Calculated properties

According to PBEsol, the band of the skeletal bend at N bonded to two C and Si (mixed with the motion of the slab's own bonds; skeletal bend at Si bonded to N and three Si; the lower in wavenumber of 2 such; one mode per cell) at the reacting site after the step Hf(NEtMe)4 → Hf(NEtMe)3* + NEtMe* on clean p(2×2)-reconstructed Si(100) surface with asymmetric dimers (cell covering 1.2 square nanometres) (remark: the product may have lower forms; less sure, as it couples to atoms that were held) has a harmonic wavenumber of 351 cm-1.

According to r2SCAN+rVV10, a gain peak (mostly the O-H stretch of hydrogen-bonded OH bonded to Si; the higher in wavenumber of 2 such) in the infrared difference spectrum (after less before, reacting groups only, field normal to the surface, 20 cm-1 line width) of the step O-H* + Si(nPr)(OMe)3 → O-Si(nPr)(OMe)2* + MeOH on OH-terminated amorphous SiO2 (4.1 OH nm⁻²) (cell covering 1.5 square nanometres) (remark: such values missed their lab check in r2SCAN+rVV10; one small patch, and a learned potential made the glass; the product may have lower forms) has a harmonic wavenumber of 3441 cm-1.

At the r²SCAN level, a complex of a Mg atom occupying a Si lattice site and a C atom occupying a Si lattice site in beta-trisilicon tetranitride (charge -2, C1 symmetry, further mode above the host's phonon bands: the 2nd highest of 2, largest on an N with 2 Si and 1 Mg as neighbours) (remark: further local modes may be missing) shows a harmonic wavenumber of 1177 cm-1.

At the HSE06 at r2SCAN's lattice level, a complex of an interstitial Cu atom and a Si atom occupying a Hf lattice site in monoclinic hafnium dioxide (charge +3, C1 symmetry, local vibrational mode: the only one, mainly a stretch of O-Si) (remark: its lab check passed, but had no case like this; may lie within the host's longitudinal optical band) shows a harmonic wavenumber of 877 cm-1.

According to r2SCAN+rVV10, the band of the skeletal bend at Mo bonded to five F and three Ru (mixed with the skeletal bend at Ru bonded to F and 9 Ru; Ru-F stretch of F bonded to Mo and Ru; 5 modes per cell) at the reacting site after the step MoF6 → MoF5* + F* on clean Ru(0001) surface (cell covering 1.0 square nanometres) (remark: such values missed their lab check in r2SCAN+rVV10; the product may have lower forms) has a harmonic wavenumber (intensity-weighted mean) of 359 cm-1.

At the PBEsol level, the band of the O-H stretch of OH bonded to two Al (the higher in wavenumber of 2 such; 3 modes per cell) at the reacting site before the step O-H* + SiMe3(NMe2) → O-SiMe3* + HNMe2 on OH-terminated α-Al2O3(0001) with 15.3 bridging OH nm⁻² (cell covering 1.4 square nanometres) (remark: such values missed their lab check in r2SCAN+rVV10) shows a harmonic wavenumber (intensity-weighted mean) of 3757 cm-1.

At the HSE06 at r2SCAN's lattice level, a complex of interstitial C and a P atom occupying a Si lattice site in 4H-carborundum (4H polytype, charge +1, Cs symmetry, local vibrational mode: the highest of 4, mainly a stretch of C-C) (remark: the ground state's spin is unsure) shows a harmonic wavenumber of 1501 cm-1.

At the r2SCAN+rVV10 level, the band of the antisymmetric N-H stretch of NH2 bonded to Al and Hf (one mode per cell) at the reacting site after the step N-H* + HfCl4 → N-HfCl3* + HCl on NH2/H-terminated AlN(10-10) (one NH2 on each surface Al, one H on each surface N) (cell covering 0.9 square nanometres) (remark: noisy force constants; the product may have lower forms) shows a harmonic wavenumber of 3477 cm-1, an anharmonic wavenumber (Morse estimate) of 3317 cm-1 and a harmonic wavenumber with D in place of H of 2557 cm-1.

At the r2SCAN+rVV10 level, the band of the bend of NH bonded to three Ti (mixed with the skeletal bend at NH bonded to three Ti; the 3rd highest in wavenumber of 3 such; 17 modes per cell) on TiN(111), with a full layer of NH in the places of the next N (cell covering 0.9 square nanometres) (remark: such values missed their lab check in r2SCAN+rVV10; an idealized termination) shows a harmonic wavenumber (intensity-weighted mean) of 497 cm-1 and a harmonic wavenumber with D in place of H of 353 cm-1.

According to ωB97X-D3(BJ), gaseous Rh(NH2)⁻ (doublet, anion of: amidorhodium) has a harmonic wavenumber (mode 1 of 6 in ascending order) of 483 cm-1, a harmonic wavenumber (mode 2 of 6 in ascending order) of 627 cm-1, a harmonic wavenumber (mode 3 of 6 in ascending order) of 736 cm-1, a harmonic wavenumber (mode 4 of 6 in ascending order) of 1546 cm-1, a harmonic wavenumber (mode 5 of 6 in ascending order) of 3419 cm-1 and a harmonic wavenumber (mode 6 of 6 in ascending order) of 3500 cm-1.

According to PBEsol, the band of the C-C stretch of CH3 bonded to C (mixed with the N-C stretch of CH3 bonded to N; the higher in wavenumber of 2 such; one mode per cell) at the reacting site after the step O-H* + Hf(NEtMe)4 → O-Hf(NEtMe)3* + HNEtMe on Ge(100)-(2×1), with one OH and one H on each dimer, and every OH on the same side of the row (1.3 nm² cell) (remark: the product may have lower forms) has a harmonic wavenumber of 1030 cm-1.

At the r²SCAN level, a complex of an interstitial H atom and a Nb atom occupying a Zr lattice site in monoclinic zirconium oxide (P2_1/c, monoclinic) (charge 0, C1 symmetry, local vibrational mode: the 3rd highest of 3) shows a harmonic wavenumber of 986 cm-1.